DFT results

crystal	space group	case	theory	remark	result
indium gallium aluminum nitride (In2GaAlN4)	Amm2, no. 38	-	LDA	-	median photon energy of the optical transitions 5.880 eV
silver indium telluride (AgInTe2)	P3m1, no. 156	-1.6% biaxial strain in the (0001) plane	GGA-PBEsol	-	DOS within ~0.2 eV of EF 0.199 states/eV per atom; average Fermi velocity 2.870 10⁵ m/s; strain energy 4.174 meV atom⁻¹; ⟨σ∥⟩ (tension positive) -1.249 GPa
AuLiH2S2	Pm, no. 6	-	PET-OMAD-S (machine-learned potential)	-	enthalpy of formation -0.35 eV per atom
iridium germanide (IrGe)	Pnma, no. 62	-	PET-OMAD-S (machine-learned potential)	-	incompressibility 183 GPa
SnCu4GeTe6	Cm, no. 8	-1% uniaxial strain along [010]	LDA	-	calculated band gap 0.00 eV
Cr-Ir compound CrIr3	Pm-3m, no. 221	+1.5% shear strain between [110] and [001]	HSE	-	calculated band gap 0.00 eV
Co-Ir compound Co5Ir	P4/mmm, no. 123	-	r²SCAN	-	enthalpy of formation 0.03 eV per atom
Y4Co2InGa3	Cm	+3% uniaxial strain along [010], other dimensions held	r²SCAN	-	average nearest-neighbor distance ⟨dNN⟩ 2.681 Å; distance from cobalt to the closest atom in its first coordination shell 2.427 Å; first-shell Co bond distance (max.) 3.166 Å
molybdenum zirconium tungsten carbide (MoZrW2C4)	P2/m, no. 10	-	GGA-PBEsol	-	atomic volume 10.7 Å^3/atom
Pd-Ag compound Pd3Ag2	P4/mmm, no. 123	+2% biaxial strain in the (001) plane, other dimensions held	AM05	-	DOS within ~0.2 eV of EF 0.906 states/eV per atom
aluminum gallium tin sulfide (AlGa3Sn4S4)	Pm, no. 6	-	HSE	doubtful: the cell's symmetry or starting geometry may have kept it from a lower structure	DOS within ~0.4 eV of EF 0.278 states/eV per atom
Ir2CoPt	P4mm	spins 90° spiral	rVV10	-	magnetic moment 0.00 μB/atom
Pd2La8Se2S3O	C2/m, no. 12	at 1.5 GPa	GGA-PBEsol	-	atomic volume 24.4 Å^3/atom
Ta-Ir compound Ta4Ir	I4/m, no. 87	-	GGA-PBEsol	-	DOS within ~0.2 eV of EF 0.572 states/eV per atom; Voigt–Reuss–Hill shear modulus 89.36 GPa; polycrystalline Young's modulus (Hill) 238.9 GPa; second-order elastic constant C11 361.1 GPa; second-order elastic constant C12 181.7 GPa; second-order elastic constant C13 191.4 GPa
tungsten molybdenum selenide (WMo3Se8)	P-6m2, no. 187	-1% biaxial strain in the (0001) plane	MACE-MPA-0+D3(BJ) (machine-learned potential)	-	strain energy 2.758 meV atom⁻¹; ⟨σ∥⟩ (tension positive) -2.221 GPa
calcium mercury zinc silicide (CaHgZnSi2)	I-4m2, no. 119	-	MACE-MPA-0 (machine-learned potential)	-	enthalpy of formation -0.15 eV per atom